Simulation summary

PET-OMat-S (machine-learned potential) predicts that a neutral Y-site vacancy (site 1 of 2) in Y2Ga2AlInN6 (space group P1) (36-atom supercell, elemental reference states) has a defect formation enthalpy ΔHf of 8.50 eV.

DFT (LDA) predicts that Si3Ge2C3 (space group Fmm2) has an enthalpy of mixing ΔH_mix from the P-4m2 end members Si3Ge and GeC3 of -108.7 meV atom⁻¹.

DFT (PBE) predicts that Ga incorporated on the Si sublattice (site 2 of 3) in ordered PtGe0.25Si0.75 (space group Pm) (1 of 12 replaced) (remark: doubtful: it includes the strain energy of another functional's geometry) has a ΔE_sub of -0.36 eV.

DFT (PBEsol) gives Sb incorporated on the Si sublattice in SmMn2Si2 (space group I4/mmm) (1 of 10 replaced) a total magnetization of the cell of 44.96 Bohr magnetons and a maximum site-projected spin moment of 5.383 Bohr magnetons.